Computed values

PBEsol gives Na₅Ni₂Sn₅As₆ (P3m1) a net magnetic moment μ of 0.0 μB per atom.